First-principles data

HSE06 gives InAlAsSb (Pmm2) a calculated smallest direct gap of 0.536 eV.